Simulation summary

Q: What does HSE06 give for Ba5Se4Te [Immm] (remark: doubtful)?
A: The me* is 0.41 m_e.

Q: What does PBEsol give for ScZrSi₂Bi₂ [P4mm, #99]?
A: The C33 is 135.3 GPa, the C44 is 74.07 GPa, the Poisson's ratio (Hill) is 0.203, the longitudinal wave velocity of the polycrystalline aggregate is 4.666 km s⁻¹, the polycrystalline transverse sound velocity is 2.849 km s⁻¹ and the Debye temperature derived from elastic moduli is 338.6 K.

Task: estimate the SOGGA11 result for Fe6SbSi [P4/mmm].
Answer: computed bandgap 0.00 eV

Q: What does PBEsol give for LaAg₄Zn [Cmmm, #65] (remark: without LO-TO splitting)?
A: The highest-frequency Γ mode without LO–TO splitting is 199 1/cm.

Q: What does N12-SX give for Hg₂TeSe [P4̄m2, #115]?
A: The computed bandgap is 0.00 eV.

Task: estimate the r2SCAN+D3(BJ) result for MoReS₃Te [P3m1, #156].
Answer: formation enthalpy -0.58 eV per atom

Q: What does r2SCAN give for SnSbAsO6 [P312]?
A: The me* is 0.34 m_e.

Task: estimate the PET-OMAD-S (machine-learned potential) result for LaRh2GaGe [I4mm].
Answer: V/N 18.3 Å³/atom

Task: estimate the PBEsol result for TiAg2Ga [P63/mmc].
Answer: density of states within about 0.2 eV of the Fermi energy 0.635 states/eV per atom, G_Hill 41.47 GPa, Hill-averaged Young's modulus 111.8 GPa, C11 181.9 GPa, C12 112.9 GPa and C13 76.73 GPa

Q: What does r2SCAN+SOC give for Mg₂TaCu [I4/mmm, #139]?
A: The V/N is 17.2 Å³/atom.

Task: estimate the HSE06 result for Cd2HgZnSe4 [Cm] (-1.6% biaxial strain in the (001) plane).
Answer: lowest q = 0 optical phonon frequency ν_opt (minus sign if imaginary) 26.87 1/cm

Task: estimate the BEEF-vdW result for BaPtZn [Cmcm, #63].
Answer: density of states within about 0.4 eV of the Fermi energy 0.442 states/eV per atom

Q: What does B3LYP give for Sr₄Te₃ [R3̄m, #166] (uniaxial strain ε = +2% along [112̄0])?
A: The V/N is 43.2 Å³/atom.

Q: What does r2SCAN give for aluminum selenide (Al₂Se₃) [Cc, #9] ((001) in-plane biaxial strain of -2%)?
A: The E_strain is 4.755 meV per atom and the average in-plane stress (tensile positive) is -1.605 GPa.

Q: What does HISS+SOC give for MgHg4Se4Te [I-4m2]?
A: The computed bandgap is 0.38 eV.

Q: What does PET-OMat-S (machine-learned potential) give for RbLi₂As [R3m, #160] (remark: without LO-TO splitting)?
A: The highest-frequency Γ mode without LO–TO splitting is 421 1/cm.